{"formula": "dried amorphous SiO2, with strained, exposed Si and 1.4 free OH per nm²", "case": "F atom (bonded to Si of the surface; one of 2 alike) of reacted HfF4 (split into F2Hf (on O) and 2 × F (on Si)), coverage 0.69 per nm²", "xc": "HSE06 ΔSCF on r2SCAN+rVV10 geometries", "remark": "not checked against measurements; one small patch, and a learned potential made the glass; the surface is metastable, as it has a lower form; other products may be lower", "F 1s XPS chemical shift referenced to the F atom bonded to Hf in the free HfF4 molecule [eV]": -0.26}